Calculated properties

When Ga substituting for Hf near the a-HfO$_{2}$/a-InGa$_{3}$Zn$_{2}$O$_{8}$ interface (at a depth of 1.5 Å in amorphous HfO$_{2}$ from interface 2, 6-fold coordinated by O) is calculated with HSE06 (remark: one site in one model; a metastable level; includes a wider rearrangement of the stack; involves a charge at which the stack's own anions bond to each other; this method missed its lab check; includes rebonding), the ΔQ (+1/0) is 18.4 amu^½ Å. When the lithium–zinc complex (Li$_\text{Ga}$–Zn$_\text{Ga}$) in wurtzite GaN (#186) (charge -1, spin 1, about Cs symmetry, nucleus: Li with 4 N at 1.94 to 2.28 Å, part of the defect, 2.28 Å from the atom with the most spin) is calculated with r²SCAN on HSE06 geometries, the isotropic HFCC of ⁷Li is -6.36 MHz, the anisotropic ⁷Li hyperfine constant b (A∥ = a + 2b) is -1.47 MHz, the e²qQ/h for ⁷Li is 0.33 MHz and the spin density integrated over the atom's Voronoi cell is 0.053 electrons.